crystal  case  theory  remark  result
OH/H-terminated AlN(10-10) (one OH on each top-layer Al, one H on each top-layer N)  F atom (bonded to W; one of 5 alike) of intact adsorbed WF6, coverage 1.08 per nm²  r2SCAN ΔSCF on r2SCAN+rVV10 geometries  not checked against measurements; the surface is metastable, as it has a lower form; partly dissociated, with a bond stretched by over 18%; at best metastable, as a reacted form is lower; a bond of the surface opens  core-level F 1s binding-energy shift (relative to F bonded to W in gaseous WF6) -2.99 eV; initial-state part of the F 1s shift (relative to F bonded to W in gaseous WF6) -1.82 eV; final-state (screening) part of the F 1s shift (relative to F bonded to W in gaseous WF6) -1.17 eV
fluorine-terminated (101) surface of α-cristobalite SiO2 with 4.9 F atoms/nm²  F atom (in CF2; bonded to C; one of 2 alike) of reacted CF2 (turned into CF3 (with F from the slab, on Si)), coverage 0.61 per nm²  r2SCAN ΔSCF on r2SCAN+rVV10 geometries  not checked against measurements; other products may be lower  core-level F 1s binding-energy shift (relative to F bonded to C in gaseous CF2) -1.82 eV; initial-state part of the F 1s shift (relative to F bonded to C in gaseous CF2) -0.78 eV; final-state (screening) part of the F 1s shift (relative to F bonded to C in gaseous CF2) -1.04 eV
pristine (010) facet of β-phase Ga2O3  F atom (bonded to 2 Ga of the surface) of reacted SiF4 (split into F3Si (on Ga and O) and F (on Ga)), coverage 0.73 per nm²  r2SCAN ΔSCF on r2SCAN+rVV10 geometries  not checked against measurements; the surface is metastable, as it has a lower form; other products may be lower  core-level F 1s binding-energy shift (relative to F bonded to Si in gaseous SiF4) -3.13 eV; initial-state part of the F 1s shift (relative to F bonded to Si in gaseous SiF4) -0.48 eV; final-state (screening) part of the F 1s shift (relative to F bonded to Si in gaseous SiF4) -2.65 eV
clean GaAs(110) surface  F atom (bonded to B; F-B 1.34 Å) of intact adsorbed BF3, coverage 0.74 per nm²  HSE06 ΔSCF on r2SCAN+rVV10 geometries  not checked against measurements  core-level F 1s binding-energy shift (relative to F bonded to B in gaseous BF3) -3.91 eV
distorted, bare (100) slab of cubic TaN  F atom (bonded to B, and to Ta of the surface; one of 2 alike) of intact adsorbed BF3, coverage 0.65 per nm²  PBEsol ΔSCF on r2SCAN+rVV10 geometries  not checked against measurements; the thin slab distorts; the surface is metastable, as it has a lower form; the slab is probably too thin, so it may be 0.4 eV off  core-level F 1s binding-energy shift (relative to F bonded to B in gaseous BF3, after adding the adsorbate-free surface's work function) -4.36 eV
aminated (001)-oriented monoclinic HfO2 with surface densities of 3.8 nm⁻² for bridging NH2 and 3.8 nm⁻² for bridging OH  F atom (in F5W; bonded to W, and to Hf of the surface) of reacted WF6 (split into F5H2NW (with NH2 from the slab, on Hf and O) and F (on Hf)), coverage 0.95 per nm²  HSE06 ΔSCF on r2SCAN+rVV10 geometries  not checked against measurements; the surface is metastable, as it has a lower form; other products may be lower  core-level F 1s binding-energy shift (relative to F bonded to W in gaseous WF6) -4.19 eV
anatase TiO2(001) hydroxylated to 4.7 terminal OH groups/nm²  F atom (bonded to Mo; F-Mo 1.83 Å; one of 2 alike) of intact adsorbed MoF6, coverage 0.78 per nm²  HSE06 ΔSCF on r2SCAN+rVV10 geometries  not checked against measurements; the real surface's full reconstruction is left out; at best metastable, as a reacted form is lower  core-level F 1s binding-energy shift (relative to F bonded to Mo in gaseous MoF6) -2.03 eV
cubic CaF2  Y–F complex (Y_Ca–F_i), charge 0, atom: F with 1 Y at 2.37 Å, 8 F at 2.41 to 2.57 Å and 5 Ca at 2.64 to 2.82 Å, part of the defect  HSE06 ΔSCF on r2SCAN geometries  such values missed their lab check, which had only other elements  core-level F 1s binding-energy shift (relative to the perfect crystal) -1.42 eV